Computed values

1. Au2AgAl (#123), neutral Ag antisite on the Au site, 32-atom supercell, referenced to the pure elements: PET-OMat-S (machine-learned potential) formation energy 0.29 eV
2. Si4C (#44), neutral Si vacancy defect (site 5 of 5), 30-atom host supercell, C-rich regime: r2SCAN formation energy 2.79 eV
3. PtPd14Bi (Amm2), neutral Pt-on-Pd antisite (site 7 of 7), 32-atom cell, from the pure elements: r2SCAN+rVV10+SOC (remark: doubtful: it includes the strain energy of another functional's geometry) formation energy 0.03 eV
4. PtGeS2Se (#12), neutral S antisite on the Ge site, 30-atom supercell, referenced to the pure elements: HSE06 (remark: doubtful: it includes the strain energy of another functional's geometry) formation energy 3.46 eV
5. Mg8LaZn4 (#139), neutral Zn antisite on the La site, 52-atom supercell, referenced to the pure elements: vdW-DF2 (remark: doubtful: it includes the strain energy of another functional's geometry) formation energy 1.89 eV
6. Li2ScMnS4 (#10), neutral S vacancy defect (next to 3 Li, 2 Mn and 1 Sc), 32-atom supercell, referenced to the pure elements: HSE06 (remark: doubtful: it includes the strain energy of another functional's geometry) formation energy -0.02 eV
7. Ba2V5O9 (#123), neutral O vacancy defect (site 4 of 4), 32-atom supercell, referenced to the pure elements: PBEsol (remark: doubtful) formation energy 5.76 eV
8. Ta10Ga6C (#162), neutral Ta vacancy defect (site 2 of 3), 34-atom supercell, referenced to the pure elements: PBEsol formation energy 1.81 eV
9. SrSi2-type BaSi2, neutral Ba vacancy defect, 48-atom host supercell, Ba-rich regime: r2SCAN formation energy 3.12 eV
10. In7GaPAs7 (#1), neutral As vacancy defect (site 2 of 7), 32-atom supercell, referenced to the pure elements: r2SCAN formation energy 2.81 eV
11. In2Al4AsSb5 (#1), neutral Al vacancy defect (site 1 of 4), 24-atom supercell, referenced to the pure elements: r2SCAN formation energy 3.09 eV
12. LaPt4Zn2Al (#166), neutral Pt vacancy defect (4-fold site), 32-atom supercell, referenced to the pure elements: optPBE-vdW (remark: doubtful: it includes the strain energy of another functional's geometry) formation energy 1.15 eV
13. In2GaPAs2 (P1), neutral Ga vacancy, 36-atom cell, from the pure elements: HSE06 (remark: doubtful: it includes the strain energy of another functional's geometry) formation energy 4.64 eV
14. CsNa2CuO2 (#139), neutral Na vacancy defect, 30-atom supercell, referenced to the pure elements: r2SCAN+D4 formation energy 2.06 eV
15. VCu5Al2 (#47), neutral Cu antisite on the vanadium site, 32-atom supercell, referenced to the pure elements: r2SCAN formation energy 0.10 eV
16. GaAlO3 (#8), neutral Al vacancy defect (site 3 of 3), 30-atom supercell, referenced to the pure elements: r2SCAN formation energy 12.31 eV
17. PtPd2Ni5 (#25), neutral Pd antisite on the Pt site, 32-atom supercell, referenced to the pure elements: PET-OMat-S (machine-learned potential) formation energy 0.31 eV
18. Sr2Zn3Al4Si (P-4m2), neutral Al vacancy (site 1 of 3), 30-atom cell, from the pure elements: HSE06 (remark: doubtful: it includes the strain energy of another functional's geometry) formation energy 1.69 eV
19. Ti2Pt9In (#123), neutral Pt vacancy defect (site 2 of 4), 24-atom supercell, referenced to the pure elements: HSE06 (remark: doubtful: it includes the strain energy of another functional's geometry) formation energy 2.29 eV
20. Mg2TiO4 (#55), neutral Mg antisite on the Ti site, 28-atom supercell, referenced to the pure elements: LDA (remark: doubtful: it includes the strain energy of another functional's geometry) formation energy 6.66 eV
21. Sr3Ni3Ga4 (R3m), neutral Ga vacancy (6-fold site), 30-atom cell, from the pure elements: r2SCAN formation energy 1.98 eV
22. V6MoFe (#123), neutral Mo vacancy defect, 32-atom supercell, referenced to the pure elements: r2SCAN formation energy 3.77 eV
23. YSc2Al3N6 (#164), neutral Sc vacancy defect, 48-atom supercell, referenced to the pure elements: optB88-vdW (remark: doubtful: it includes the strain energy of another functional's geometry) formation energy 9.30 eV
24. LiCdBO3 (P-6), neutral Cd vacancy, 36-atom cell, from the pure elements: MACE-MPA-0 (machine-learned potential) formation energy 3.95 eV
25. haydeeite (MgH6Cu3O6Cl2), neutral Cu vacancy defect, 36-atom supercell, referenced to the pure elements: PET-OMat-S (machine-learned potential) formation energy 2.08 eV
26. Zr5Sn3N (P63/mcm), neutral Zr vacancy (8-fold site), 36-atom cell, from the pure elements: HSE06 (remark: doubtful: it includes the strain energy of another functional's geometry) formation energy 2.12 eV
27. Sc2CoNiGa10 (P4/mmm), neutral Sc-on-Ga antisite (next to 2 Co, 7 Ga and 2 Sc), 28-atom cell, from the pure elements: PBEsol formation energy 0.04 eV
28. Hf3ZrTiN5 (#160), neutral N vacancy defect (site 2 of 5), 40-atom supercell, referenced to the pure elements: OFR2 (remark: doubtful: it includes the strain energy of another functional's geometry) formation energy 3.74 eV
29. CaInAlF6 (P312), neutral Cu interstitial, 27-atom cell, from the pure elements: HSE06 formation energy 2.69 eV
30. Mg3Y3Cu2Ga (#157), neutral Cu vacancy defect, 27-atom supercell, referenced to the pure elements: LDA (remark: doubtful: it includes the strain energy of another functional's geometry) formation energy 1.16 eV
31. LaPt (#63), neutral La antisite on the Pt site, 24-atom host supercell, La-rich regime: OFR2 (remark: doubtful: it includes the strain energy of another functional's geometry) formation energy 1.02 eV
32. Co2AlGe (#225), neutral Ge antisite on the Al site, 32-atom supercell, referenced to the pure elements: HSE06 (remark: doubtful: it includes the strain energy of another functional's geometry) formation energy 1.31 eV